We ran r²SCAN on Ni14RhZn [Amm2] and found that its site moments (Rh) is 0.55 μB and its site moments (Zn) is -0.04 μB.

When C₁₄H₁₁N₅ [No. 2] is calculated with r2SCAN+rVV10, the shear modulus is 5.5 GPa, the Young's modulus is 14.6 GPa, the Poisson ratio is 0.32, the density is 1.47 g/cm³, the hydrostatic bulk modulus is 12.6 GPa and the universal anisotropy index is 4.2.